Calculated properties

Task: estimate the transition-state theory on r²SCAN+rVV10 result for the reaction Mo(CO)6 → Mo(CO)5* + CO at a full inhibitor layer of butyl(dimethylamino)dimethylsilane (bound by SiMe2(nBu)(NMe2) + H* → SiC6H15* + C2H7N; 2.7 per nm²), less one molecule per cell, on amorphous Al2O3 surface bearing 7.2 OH groups per nm² (10 Pa gas pressure, 1.11 nm² cell) (remark: not checked against measurements; one patch of a glass that a learned potential made; the reference layer relaxed to a lower form; the slab has a lower form; with estimated vibrations).
Answer: Arrhenius activation energy referenced to the adsorbed state at 250 °C 1.57 eV, log10(A / s⁻¹) for the reaction from the adsorbed state at 250 °C 12.3, log10(k/s⁻¹) from the adsorbed state at 250 °C -2.8, log10 of the reverse rate constant in s⁻¹ at 250 °C 4.6 and decadic logarithm of the reaction probability per incident molecule at 250 °C -15.8

Q: What does transition-state theory on rev-vdW-DF2//r²SCAN+rVV10 give for the reaction HfCp(NMe2)3 → C11H22HfN3* + H* (by C-H scission; HfCp(NMe2)3 = (cyclopentadienyl)tris(dimethylamido)hafnium) at a full inhibitor layer of aniline (bound by aniline → C6H6N* + ½ H2; 2.0 per nm²) on bare tungsten(110) (10 Pa gas pressure, 1.48 nm² cell) (remark: not checked against measurements; its electronic state is in doubt; with estimated vibrations)?
A: The Arrhenius activation energy referenced to the adsorbed state at 250 °C is 0.48 eV and the log10(k/s⁻¹) from the adsorbed state at 250 °C is 3.6.

Task: estimate the transition-state theory on r²SCAN+rVV10 result for the reaction O-H* + Ru(EtCp)(dmpd) → O-Ru(EtCp)* + Hdmpd (Ru(EtCp)(dmpd) = (2,4-dimethylpentadienyl)(ethylcyclopentadienyl)ruthenium) at a full inhibitor layer of acetic acid (bound by AcOH + OH* → C2H3O2* + H2O; 3.4 per nm²) on amorphous SiO2 surface bearing 4.1 OH groups per nm² (10 Pa gas pressure, 1.45 nm² cell) (remark: not checked against measurements; crowded by its periodic images; from a constrained structure, not a true saddle; one patch of a glass that a learned potential made; the slab has a lower form; with estimated vibrations).
Answer: Arrhenius activation energy referenced to the adsorbed state at 250 °C 1.66 eV, log10(A / s⁻¹) for the reaction from the adsorbed state at 250 °C 13.4 and log10(k/s⁻¹) from the adsorbed state at 250 °C -2.7

Task: estimate the transition-state theory on rev-vdW-DF2//r²SCAN+rVV10 result for the reaction Mo(NtBu)2(NMe2)2 → Mo(NtBu)2(NMe2)* + NMe2* (Mo(NtBu)2(NMe2)2 = bis(tert-butylimido)bis(dimethylamido)molybdenum) at a full inhibitor layer of acetylacetone (enol) (bound by Hacac → C5H7O2* + ½ H2; 3.3 per nm²), less one molecule per cell, on bare molybdenum(110) (10 Pa gas pressure, 1.54 nm² cell) (remark: not checked against measurements; with estimated vibrations).
Answer: Arrhenius activation energy referenced to the adsorbed state at 250 °C 1.69 eV, log10(k/s⁻¹) from the adsorbed state at 250 °C -7.8 and log10 of forward reaction events per site per second at 250 °C, disregarding the reverse reaction -17.0

Q: What does transition-state theory on optB88-vdW//r²SCAN+rVV10 give for the reaction O-H* + HfCl4 → O-HfCl3* + HCl at a full inhibitor layer of trimethoxy(propyl)silane (bound by Si(nPr)(OMe)3 + H* → SiC5H13O2* + CH4O; 1.6 per nm²), less one molecule per cell, on amorphous Ta2O5 with 4.7 OH per nm² (1.27 nm² cell, gas at 10 Pa) (remark: not checked against measurements; one patch of a glass that a learned potential made; the slab has a lower form; with estimated vibrations)?
A: The Arrhenius activation energy referenced to the adsorbed state at 250 °C is 0.55 eV, the log10(k/s⁻¹) from the adsorbed state at 250 °C is 7.9 and the decadic logarithm of the reaction probability per incident molecule at 250 °C is 0.0.

Q: What does transition-state theory on optB88-vdW//r²SCAN+rVV10 give for the reaction Ru(PhEt)(Et-chd) → Ru(PhEt)* + Et-chd (Ru(PhEt)(Et-chd) = (1-ethyl-1,4-cyclohexadiene)(ethylbenzene)ruthenium) at a full inhibitor layer of butanal (bound by butanal → C4H8O*; 0.9 per nm²) on amorphous Si3N4 with 4.3 NH2 and 4.3 NH per nm² (1.16 nm² cell, gas at 10 Pa) (remark: not checked against measurements; from a constrained structure, not a true saddle; its edge-sharing tetrahedra may be unusually reactive; one patch of a glass that a learned potential made; the slab has a lower form; with estimated vibrations)?
A: The Arrhenius activation energy referenced to the adsorbed state at 250 °C is 1.60 eV, the log10(k/s⁻¹) from the adsorbed state at 250 °C is 0.6 and the decadic logarithm of the reaction probability per incident molecule at 250 °C is -14.7.

Task: estimate the transition-state theory on HSE06-D3(BJ)//r²SCAN+rVV10 result for the reaction O-H* + Hf(NMe2)4 → O-Hf(NMe2)3* + HNMe2 (Hf(NMe2)4 = tetrakis(dimethylamido)hafnium) at a full inhibitor layer of ethanethiol (bound by EtSH + OH* → C2H5S* + H2O; 3.3 per nm²), less one molecule per cell, on amorphous HfO2 surface bearing 6.7 OH groups per nm² (10 Pa gas pressure, 1.19 nm² cell) (remark: not checked against measurements; an unconfirmed saddle; one patch of a glass that a learned potential made; with estimated vibrations).
Answer: Arrhenius activation energy referenced to the adsorbed state at 250 °C 0.05 eV, log10(k/s⁻¹) from the adsorbed state at 250 °C 9.4, log10 of the reverse rate constant in s⁻¹ at 250 °C 11.5 and decadic logarithm of the reaction probability per incident molecule at 250 °C 0.0

Q: What does transition-state theory on r²SCAN+rVV10 give for the reaction PH2(tBu) → PH(tBu)* + H* (opening one of the surface's Si-Si bonds; PH2(tBu) = (tert-butyl)phosphine) on Si(110), with one H on each top Si atom (1.25 nm² cell, gas at 10 Pa) (remark: this method missed its lab check on sticking probabilities)?
A: The Arrhenius activation energy referenced to the adsorbed state at 250 °C is 1.54 eV, the log10(A / s⁻¹) for the reaction from the adsorbed state at 250 °C is 11.7, the log10(k/s⁻¹) from the adsorbed state at 250 °C is -3.1, the log10 of the reverse rate constant in s⁻¹ at 250 °C is 1.9 and the log10 of forward reaction events per site per second at 250 °C, disregarding the reverse reaction is -12.8.

Task: estimate the transition-state theory on rev-vdW-DF2//r²SCAN+rVV10 result for the reaction [CH3S]* + Ru(tmm)(CO)3 → [CH3S]Ru(tmm)(CO)2* + CO (Ru(tmm)(CO)3 = tricarbonyl(trimethylenemethane)ruthenium) at a full inhibitor layer of methanethiol (bound by MeSH → CH3S* + ½ H2; 6.1 per nm²), less one molecule per cell, on bare Cu(111) (1.48 nm² cell, gas at 10 Pa) (remark: not checked against measurements; an unconfirmed saddle; with estimated vibrations).
Answer: Arrhenius activation energy referenced to the adsorbed state at 250 °C 1.73 eV, log10(k/s⁻¹) from the adsorbed state at 250 °C -3.6, log10 of the reverse rate constant in s⁻¹ at 250 °C 3.2 and decadic logarithm of the reaction probability per incident molecule at 250 °C -15.4

Q: What does transition-state theory on r²SCAN+rVV10 give for the reaction [C4H9O3P]H* + HfCp(NMe2)3 → [C4H9O3P]Hf(C5H5)(NMe2)2* + HNMe2 (HfCp(NMe2)3 = (cyclopentadienyl)tris(dimethylamido)hafnium) at a full inhibitor layer of butylphosphonic acid (bound by BuPO3H2 → PC4H10O3* + ½ H2; 5.7 per nm²), less one molecule per cell, on bare ruthenium(0001) (10 Pa gas pressure, 1.57 nm² cell) (remark: not checked against measurements; an unconfirmed saddle; the reference layer relaxed to a lower form; with estimated vibrations)?
A: The Arrhenius activation energy referenced to the adsorbed state at 250 °C is 2.08 eV, the log10(A / s⁻¹) for the reaction from the adsorbed state at 250 °C is 8.4, the log10(k/s⁻¹) from the adsorbed state at 250 °C is -11.7 and the decadic logarithm of the reaction probability per incident molecule at 250 °C is -25.8.

Q: What does transition-state theory on HSE06-D3(BJ)//r²SCAN+rVV10 give for the reaction O-H* + TiCl4 → O-TiCl3* + HCl at a full inhibitor layer of aniline (bound by aniline + OH* → C6H6N* + H2O; 2.7 per nm²), less one molecule per cell, on amorphous TiO2 with 4.1 OH per nm² (1.46 nm² cell, gas at 10 Pa) (remark: not checked against measurements; one patch of a glass that a learned potential made; with estimated vibrations)?
A: The Arrhenius activation energy referenced to the adsorbed state at 250 °C is 1.13 eV, the log10(k/s⁻¹) from the adsorbed state at 250 °C is 2.2, the log10 of the reverse rate constant in s⁻¹ at 250 °C is 11.1, the Ea,des of the gaseous product at 250 °C (Arrhenius) is 0.31 eV, the log10(k_des/s⁻¹) of the gaseous product at 250 °C is 12.3 and the decadic logarithm of the reaction probability per incident molecule at 250 °C is 0.0.

Q: What does transition-state theory on rev-vdW-DF2//r²SCAN+rVV10 give for the reaction HfI4 → HfI3* + I* on bare cubic TaN(100), distorted (1.54 nm² cell, gas at 10 Pa) (remark: this method missed its lab check on sticking probabilities; its electronic state is in doubt; the ideal slab's distortion is peculiar to this cell)?
A: The Arrhenius activation energy referenced to the adsorbed state at 250 °C is 0.70 eV and the log10(k/s⁻¹) from the adsorbed state at 250 °C is 6.2.

Task: estimate the transition-state theory on r²SCAN+rVV10 result for the reaction [C6H5N]H* + MoO2Cl2 → [C6H5N]MoO2Cl* + HCl at a full inhibitor layer of aniline (bound by aniline → C6H6N* + ½ H2; 2.0 per nm²) on bare Co(0001) (1.47 nm² cell, gas at 10 Pa) (remark: not checked against measurements; from a constrained structure, not a true saddle; with estimated vibrations).
Answer: Arrhenius activation energy referenced to the adsorbed state at 400 °C 1.04 eV, log10(A / s⁻¹) for the reaction from the adsorbed state at 400 °C 13.2, log10(k/s⁻¹) from the adsorbed state at 400 °C 5.4, log10 of the reverse rate constant in s⁻¹ at 400 °C 1.7 and decadic logarithm of the reaction probability per incident molecule at 400 °C 0.0